Simulation summary

| crystal | symmetry | case | theory | result |
|---|---|---|---|---|
| GaBNSb | Pmc2$_{1}$ | - | r2SCAN | density of states within about 0.2 eV of the Fermi level 0.202 states/eV per atom |
| Ge$_{2}$SiC | P$\bar{4}$m2 | uniaxial strain ∥ [110]: +2.25% | GFN1-xTB (tight binding) | density of states within about 0.2 eV of the Fermi level 0.090 states/eV per atom; energy relative to the unstrained cell 2.675 meV/atom; uniaxial stress, positive in tension 2.185 GPa |
| Lu$_{2}$Ni$_{2}$GeSi | P$\bar{6}$m2 | - | SG4 | density of states within about 0.2 eV of the Fermi level 0.539 states/eV per atom |
| NbN$_{2}$F$_{4}$ | P$\bar{1}$ | - | r²SCAN+D3(BJ) | density of states within about 0.2 eV of the Fermi level 0.478 states/eV per atom; shear modulus (Hill average) 8.69 GPa; Young's modulus (Hill average) 22.27 GPa; Poisson's ratio (Hill average) 0.281 |
| copper niobium arsenide (Cu$_{2}$NbAs$_{2}$) | P$\bar{3}$m1 | - | PBEsol | density of states within about 0.2 eV of the Fermi level 0.642 states/eV per atom; shear modulus (Hill average) 38.03 GPa; Young's modulus (Hill average) 104.5 GPa; elastic constant C11 192.5 GPa; elastic constant C12 98.34 GPa; elastic constant C13 121.7 GPa |
| cobalt silicide (Co$_{3}$Si) | P6$_{3}$/mmc | uniaxial strain ∥ [0001]: -1.2% | HISS | density of states within about 0.2 eV of the Fermi level 0.430 states/eV per atom; energy relative to the unstrained cell 2.387 meV/atom; uniaxial stress, positive in tension -6.350 GPa |
| MoP | P-6m2 | - | BLYP | density of states within about 0.2 eV of the Fermi level 0.462 states/eV per atom; mean Fermi velocity 5.364 10⁵ m/s; Drude plasma energy (mean over directions) 5.026 eV; Drude plasma energy (in the basal plane) 4.732 eV; Drude plasma energy (along c) 5.567 eV; resistivity times mean free path, ρλ (mean over directions) 11.81 10⁻¹⁶ Ω m² |
| copper telluride (Cu$_{7}$Te) | Fm$\bar{3}$m | - | PBEsol | density of states within about 0.2 eV of the Fermi level 0.394 states/eV per atom; shear modulus (Hill average) 31.26 GPa; Young's modulus (Hill average) 87.15 GPa; elastic constant C11 154.7 GPa; elastic constant C12 127.9 GPa; elastic constant C44 54.47 GPa |
| Ag$_{2}$Al intermetallic | Cm | - | BEEF-vdW | density of states within about 0.2 eV of the Fermi level 0.305 states/eV per atom |
| TiZnIn$_{2}$ intermetallic | P4/mmm | - | AM05 | density of states within about 0.2 eV of the Fermi level 0.340 states/eV per atom; mean Fermi velocity 5.797 10⁵ m/s |
| IrCd$_{2}$ intermetallic | Fm$\bar{3}$m | - | LDA | density of states within about 0.2 eV of the Fermi level 0.393 states/eV per atom; mean Fermi velocity 6.452 10⁵ m/s; shear modulus (Hill average) 24.67 GPa; Young's modulus (Hill average) 69.49 GPa; elastic constant C11 160.1 GPa; elastic constant C12 110.2 GPa |
| Si$_{3}$CGe$_{2}$ | I$\bar{4}$m2 | uniaxial strain ∥ [110]: -1.2% | r²SCAN+rVV10 | density of states within about 0.2 eV of the Fermi level 0.045 states/eV per atom; energy relative to the unstrained cell 1.166 meV/atom; uniaxial stress, positive in tension -1.802 GPa |